We ran r²SCAN on an O atom (bonded to 2 In and 1 Ga at 1.82 to 2.20 Å) in amorphous InGaZnO$_4$ generated with a cooling rate of 3 K/ps (non-defective cell, melt-quench realization 7) (remark: such values missed their lab check; a learned potential made the glass) and found that its ¹⁷O C_Q is 5.36 MHz and its quadrupolar asymmetry parameter η$_Q$ is 0.50.